DFT results

r2SCAN+rVV10 gives SrAlGeH (space group R-3m) a density of 3.80 g/cm³, an energy above competing phases of 86 meV/atom and a cohesive energy of 3.56 eV/atom.
DFT-r2SCAN gives Al₂H₃F₃ (space group R-3) a density of 2.44 g/cm³, an energy above competing phases of 23 meV/atom and a cohesive energy of 4.05 eV/atom.
r2SCAN+rVV10 gives LuOI (space group P4/nmm) a density of 7.81 g/cm³, an energy above competing phases of -92 meV/atom and a cohesive energy of 5.92 eV/atom.
rev-vdW-DF2 gives ThPI (space group R-3m) a density of 6.34 g/cm³ and an energy above competing phases of 140 meV/atom.